rev-vdW-DF2 predicts that N2H4 adsorbed on Mo(110) with a precoverage of 1.1 C6H6 nm⁻² (1.75 nm² of surface per periodic cell) has a minimum bond length from adsorbed-species nitrogen to surface molybdenum of 2.29 Å, a N–H bond length in the adsorbate of 1.03 Å and a d_N–N of the adsorbed species of 1.47 Å.